Computed values

When Pt substituting for Ti in rock-salt TiN (Fm-3m) (1 in 27) is calculated with hybrid DFT (HSE06), the substitution energy E$_{sub}$ is 7.89 eV.
When Ba$_{2}$O (P4/nmm, no. 129) is calculated with DFT (LDA), the electronic DOS in a window of about ±0.2 eV centered on the Fermi energy is 0.685 states/eV per atom.
When a bismuth substitutional on antimony (Bi$_{Sb}$) in AuSb (R$\bar{3}$m, no. 166) (1 in 14) is calculated with PET-MAD-S 1.6 (machine-learned potential), the substitution energy E$_{sub}$ is 0.08 eV.
When BaRuV2O8 (P-3m1) is calculated with vdW-DF-cx, the electronic DOS in a window of about ±0.4 eV centered on the Fermi energy is 0.320 states/eV per atom, the spin polarization near E$_{F}$ is -57.76 % and the maximum site-projected spin moment is 1.195 Bohr magnetons.
We ran DFT (r2SCAN) on neutral antisite yttrium on the copper sublattice (Y$_{Cu}$) (9-fold site) in ZnCu$_{2}$Y (Pnma, no. 62) (32-atom cell) and found that its average nearest-neighbor outward relaxation at the defect site is 0.174 Å and its maximum host-atom displacement Δr$_{max}$ is 0.713 Å.
When a silicon substitutional on antimony (Si$_{Sb}$) in In$_{3}$SbS$_{6}$ (P2$_{1}$/m, no. 11) (1 in 4) is calculated with DFT (r2SCAN) (remark: doubtful: the result may have an error that comes from the set-up or the analysis), the average distance from the dopant site to its 7 nearest neighbors is 2.852 Å.
We ran DFT (PBEsol) on a neutral scandium vacancy (V$_{Sc}$) (4-fold site) in Sc$_{4}$S$_{3}$ (Cmmm, no. 65) (28-atom cell, Sc-rich) and found that its formation energy E$_{f}$ is 2.06 eV.
We ran EV93 on the (110) surface of OsAl (Pm-3m) (12.7 Å film) and found that its work function φ is 4.42 eV.
When the (10-11) surface of hcp Ag (P63/mmc) (4.4 Å film) is calculated with SCC-DFTB (tight binding), the electronic DOS in a window of about ±0.2 eV centered on the Fermi energy is 0.388 states/eV per atom.
We ran MS0 on a neutral In vacancy (next to 3 S) in In6Se3S2 (C2/m) (33-atom cell, from the pure elements) (remark: doubtful: it includes the strain energy of another functional's geometry) and found that its formation energy E$_{f}$ is 0.27 eV.
We ran r2SCAN-L on a gold substitutional on magnesium (Au$_{Mg}$) in Ag$_{5}$MgCa (I$\bar{4}$m2, no. 119) (1 in 4) and found that its electronic DOS in a window of about ±0.4 eV centered on the Fermi energy is 0.354 states/eV per atom.
We ran BEEF-vdW on the (010) face of Sc$_{6}$As$_{2}$S (C2/m, no. 12) (5.6 Å film) and found that its work function φ is 3.58 eV.
When LaHCl2 (Cmcm) is calculated with DD-r2SCANH+SOC, the computed energy band gap is 7.06 eV.
When Sr2AgPdNi8 (P-6m2) is calculated with WC (remark: doubtful), the net spin moment is 0.33 Bohr magnetons per atom.
We ran HSE06+D3 on H3CdSI3 (P1) and found that its mean atomic volume is 30.4 Å3/atom.
We ran DFT (PBEsol) on the (001) surface of ScPdSi (Pnma) (3.7 Å film) and found that its electronic DOS in a window of about ±0.2 eV centered on the Fermi energy is 0.710 states/eV per atom.